Computed values

rVV10 predicts that CoCuH4O4 in P-1, triclinic has a maximum first-shell Cu–neighbour separation r_max of 2.030 Å. r2SCAN meta-GGA gives HfOsSi in P-62m, hexagonal (uniaxially strained by -2.4% along [11-20]) an average lateral strain of 0.761 %.